Computed values

Formula & System & Method & Remark & Result \\
\hline
hydroxylated m-ZrO$_2$(-111) with 4.5 bridging OH/nm² & band of the Hf-Cl stretch of Cl bonded to Hf (mixed with the antisymmetric Zr-O stretch of O bonded to Hf and two Zr; one mode per cell) at the reacting site after the step O-H* + HfCl4 → O-HfCl3* + HCl, A$_{cell}$ = 1.3 nm² & GGA-PBEsol & the product may have lower forms & mean bond length ⟨r⟩ of the stretching bonds 2.371 Å \\
amorphous Zr2Al2O7 & reaction Zr-O + NH3 → Zr-NH2 + H-O of one molecule with one Zr-O bond, at one 2.03 Å bond picked for a low transition state and for a low product, with the attacked Zr bonded to 7 O, and the leaving O to 1 Al and 2 Zr at angles of 104° and 129° to the bond & r2SCAN+rVV10 & barely checked against measurements; a learned potential made the glass; other bonds change too; probably about 0.2 eV too low, to judge by coupled cluster on molecules; the search is unsure in glasses with a metal; includes the molecule's move from another atom, where it may react more easily; the attacked bond doesn't fully break & reaction barrier measured from the molecule's most stable state beside the bond 1.40 eV \\
beta-Si$_3$N$_4$ & point defect Cd$_\text{Si}$, charge -1, spin 1/2, about Cs symmetry, nucleus: Si with 4 N at 1.64 to 1.77 Å, 3.61 Å from the atom with the most spin, mean of 2 alike & DD-PBE0 on HSE06 geometries & - & net spin within the atom's Voronoi cell 0.001 electrons \\
AlFI$_2$(a) → AlFI(a) + I(a) on the Al-terminated (10-11) face of Ni$_2$Al$_3$ & - & r2SCAN+rVV10//rev-vdW-DF2 & the same calculation in rev-vdW-DF2 missed its lab check & reaction barrier measured from the adsorbed reactant 0.27 eV; transition-state energy relative to the gas-phase reactant -2.62 eV \\